Computed values

crystal, functional, remark, result
amorphous Ni66B15P11Si8, r²SCAN, a learned potential made the glass; this method failed its lab check, total thermal conductivity κ_tot at 600 K 10.4 W/m·K
a-Al₀.₇₃Ba₀.₂Hf₀.₀₇O₁.₄₄, r2SCAN+rVV10, a learned potential made the glass, mass density ρ_m 4.103 g/cm^3; Young's modulus (Y) 101.732 GPa; average cation coordination 5.020; average bond length d_avg 2.118 Å; formation energy per atom -3.295 eV atom⁻¹